silanol-terminated SiO2(101) in the α-cristobalite structure, α_OH = 4.9 OH/nm² (single silanols only), reaction O-Hf(OMe)3* → O-HfH(OMe)2* + H2C=O (β-hydride elimination; following O-H* + Hf(OMe)4 → O-Hf(OMe)3* + MeOH; the grafted Hf is bonded to one O and one OH of the surface), 1.63 nm² simulation cell
functional: HSE06-D3(BJ)//r2SCAN+rVV10
remark: not checked against measurements; the saddle may be that of another motion
energy barrier: 2.58 eV
reverse activation energy from the adsorbed products: 0.15 eV
overall activation energy, largest rise from any state to a later one, with desorption included: 3.07 eV

bare Si(100), with buckled dimers (p(2×2)), reaction N2H4 → NHNH2* + H* (dissociative adsorption), computational cell spanning 1.18 nm^2
functional: HSE06-D3(BJ)//r2SCAN+rVV10
remark: r2SCAN+rVV10 missed its lab check on barriers
E(TS) − E(adsorbed reactants): 1.00 eV
saddle-point energy relative to the reactant asymptote: -0.85 eV
backward energy barrier: 1.21 eV